Computed values

r²SCAN gives Ba₂Au₄Ga₃Sb in P4̄m2 a reflectance at a wavelength of 450 nm of 58 %, a reflectance at a wavelength of 550 nm of 62 %, a reflectance at a wavelength of 633 nm of 62 % and a reflectance at a wavelength of 650 nm of 61 %. r²SCAN predicts that LaRu2SiP in I4mm has a reflectance at a wavelength of 450 nm of 40 %, a reflectance at a wavelength of 550 nm of 46 %, a reflectance at a wavelength of 633 nm of 42 % and a reflectance at a wavelength of 650 nm of 41 %. r²SCAN gives Ca₂Y₂Au₃ in R3̄m a reflectance at a wavelength of 450 nm of 38 %, a reflectance at a wavelength of 550 nm of 63 %, a reflectance at a wavelength of 633 nm of 70 % and a reflectance at a wavelength of 650 nm of 71 %. r²SCAN gives Sr₂AlSn in P2₁/m a reflectance at a wavelength of 450 nm of 44 %, a reflectance at a wavelength of 550 nm of 42 %, a reflectance at a wavelength of 633 nm of 45 % and a reflectance at a wavelength of 650 nm of 46 %. r²SCAN gives CaRu₂Sn₂B in P4/mmm a reflectance at a wavelength of 450 nm of 41 %, a reflectance at a wavelength of 550 nm of 39 %, a reflectance at a wavelength of 633 nm of 43 % and a reflectance at a wavelength of 650 nm of 43 %. r²SCAN predicts that ytterbium dihydride in P6₃/mmc has a reflectance at a wavelength of 450 nm of 26 %, a reflectance at a wavelength of 550 nm of 38 %, a reflectance at a wavelength of 633 nm of 34 % and a reflectance at a wavelength of 650 nm of 34 %. r²SCAN gives Sr₃Tl₂Pb in Cmmm a reflectance at a wavelength of 450 nm of 53 %, a reflectance at a wavelength of 550 nm of 57 %, a reflectance at a wavelength of 633 nm of 72 % and a reflectance at a wavelength of 650 nm of 73 %. r²SCAN predicts that LaZnGe in P6₃/mmc has a reflectance at a wavelength of 450 nm of 44 %, a reflectance at a wavelength of 550 nm of 44 %, a reflectance at a wavelength of 633 nm of 53 % and a reflectance at a wavelength of 650 nm of 54 %. r²SCAN gives Ca₂Rh₃As in R3̄m a reflectance at a wavelength of 450 nm of 54 %, a reflectance at a wavelength of 550 nm of 57 %, a reflectance at a wavelength of 633 nm of 65 % and a reflectance at a wavelength of 650 nm of 64 %. r²SCAN predicts that VW₃Mo₂ in Cmmm has a reflectance at a wavelength of 450 nm of 56 %, a reflectance at a wavelength of 550 nm of 56 %, a reflectance at a wavelength of 633 nm of 59 % and a reflectance at a wavelength of 650 nm of 60 %. r²SCAN predicts that Zr₄InC₂S in P6̄m2 has a reflectance at a wavelength of 450 nm of 41 %, a reflectance at a wavelength of 550 nm of 46 %, a reflectance at a wavelength of 633 nm of 49 % and a reflectance at a wavelength of 650 nm of 50 %. r²SCAN gives BaAuZn in Immm a reflectance at a wavelength of 450 nm of 54 %, a reflectance at a wavelength of 550 nm of 60 %, a reflectance at a wavelength of 633 nm of 61 % and a reflectance at a wavelength of 650 nm of 62 %.